DFT results

| Compound | Symmetry | Functional | Remark | Result |
|---|---|---|---|---|
| Fe₉Hf₂Th | No. 166 | r2SCAN meta-GGA | - | maximum magnetic moment on an individual atom 2.62 Bohr magnetons; μ0M 1.21 T; absolute value of the spin polarization at EF 27 %; magnetic energy difference ΔE = E_other − EFM (lowest-energy other order) 97 meV per magnetic atom |
| InFeMg₃N₄ | No. 9 | r2SCAN meta-GGA | - | maximum magnetic moment on an individual atom 3.32 Bohr magnetons; μ0M 0.00 T |
| MoRuPdO₆ | No. 2 | r2SCAN meta-GGA | - | maximum magnetic moment on an individual atom 0.82 Bohr magnetons; μ0M 0.01 T; absolute value of the spin polarization at EF 27 % |
| NiMgCu₃Li₃O₈ | No. 166 | r²SCAN+U | - | maximum magnetic moment on an individual atom 1.72 Bohr magnetons; μ0M 0.67 T; magnetic energy difference ΔE = E_other − EFM (lowest-energy other order) 6.8 meV per magnetic atom |
| zirconium monoboride (ZrB) | No. 63 | r2SCAN meta-GGA | the magnetic order is undecided | maximum magnetic moment on an individual atom 0.09 Bohr magnetons; μ0M 0.10 T; absolute value of the spin polarization at EF 33 %; magnetic energy difference ΔE = E_other − EFM (lowest-energy other order) 3.1 meV per magnetic atom |
| FeZnF₅ | No. 2 | r²SCAN+U | - | maximum magnetic moment on an individual atom 4.08 Bohr magnetons; μ0M 0.00 T; magnetic energy difference ΔE = E_other − EFM (lowest-energy other order) -32.5 meV per magnetic atom |
| Co₂Sb₂O₅ | No. 31 | r²SCAN+U+rVV10 | - | maximum magnetic moment on an individual atom 2.51 Bohr magnetons; μ0M 0.00 T; magnetic energy difference ΔE = E_other − EFM (lowest-energy other order) -36 meV per magnetic atom |
| TaRuO₅ | No. 9 | r²SCAN+rVV10 | - | maximum magnetic moment on an individual atom 1.11 Bohr magnetons; μ0M 0.00 T; magnetic energy difference ΔE = E_other − EFM (lowest-energy other order) -225 meV per magnetic atom |
| Sc₂Ge | No. 139 | r2SCAN meta-GGA | - | maximum magnetic moment on an individual atom 0.21 Bohr magnetons; μ0M 0.11 T; absolute value of the spin polarization at EF 44 %; magnetic energy difference ΔE = E_other − EFM (lowest-energy other order) 5.3 meV per magnetic atom |
| IrYLaO₅ | No. 4 | r2SCAN meta-GGA | the magnetic order is undecided | maximum magnetic moment on an individual atom 0.52 Bohr magnetons; μ0M 0.12 T; absolute value of the spin polarization at EF 100 %; magnetic energy difference ΔE = E_other − EFM (lowest-energy other order) 3 meV per magnetic atom |
| Mo₂SnO₆ | No. 31 | r²SCAN+U+rVV10 | the magnetic order is undecided | maximum magnetic moment on an individual atom 1.27 Bohr magnetons; μ0M 0.44 T; absolute value of the spin polarization at EF 100 %; magnetic energy difference ΔE = E_other − EFM (lowest-energy other order) 0.0 meV per magnetic atom |
| ScLa₃Ge₃ | No. 9 | r2SCAN meta-GGA | the magnetic order is undecided | maximum magnetic moment on an individual atom 0.17 Bohr magnetons; μ0M 0.04 T; absolute value of the spin polarization at EF 10 % |